compound & symmetry & theory & result \\
\hline
KBaCrO₃ & Cmce, orthorhombic & PBE+U & maximum local spin moment 2.970 μB \\
hexagonal N$_{8}$Si$_{3}$Zr$_{3}$ & P$\bar{6}$ & HSE & calculated lowest direct band-gap energy E$_{dir}$ 3.242 eV \\